Simulation summary

* ilmenite-type magnesium metastannate: r²SCAN elastic constant C44 78.35 GPa, Poisson's ratio (Hill) 0.275, aggregate compressional wave velocity V_P 7.016 km s⁻¹, transverse acoustic velocity v_T in polycrystalline form 3.908 km s⁻¹, θ_D from elastic constants 577.7 K
* TiNi4P2 (P42/mnm): PET-OMat-S (machine-learned potential) elastic constant C44 91.70 GPa, Poisson's ratio (Hill) 0.335, aggregate compressional wave velocity V_P 6.425 km s⁻¹, transverse acoustic velocity v_T in polycrystalline form 3.204 km s⁻¹, θ_D from elastic constants 471.0 K
* Mn3Ge2 (No. 166): r²SCAN (remark: doubtful) elastic constant C44 61.96 GPa, Poisson's ratio (Hill) 0.252, aggregate compressional wave velocity V_P 5.497 km s⁻¹, transverse acoustic velocity v_T in polycrystalline form 3.163 km s⁻¹, θ_D from elastic constants 425.7 K
* AlSiO3 (No. 162): PBEsol elastic constant C44 58.95 GPa, Poisson's ratio (Hill) 0.261, aggregate compressional wave velocity V_P 9.328 km s⁻¹, transverse acoustic velocity v_T in polycrystalline form 5.303 km s⁻¹, θ_D from elastic constants 793.7 K